With HSE06, we obtain for Al on Hf's site next to Sc on Hf's site in monoclinic HfO2 in P21/c (charge -1, spin 1/2, about C1 symmetry, nucleus: Hf with 7 O at 2.03 to 2.28 Å, 3.68 Å from the atom with the most spin) (remark: this charge is never the stable one; the isotropic part lacks core polarization) an A_iso(¹⁷⁷Hf) of -3.16 MHz and a ¹⁷⁷Hf dipolar HFC A_dip (A∥ = A_iso + 2A_dip) of 0.95 MHz.